Computed values

hybrid DFT (HSE06) predicts that FLuO$_{3}$Se (No. 2) (biaxial ε$_{∥}$ = -0.5%, (001) plane) has a computed E$_{g}$ (direct) of 5.615 eV.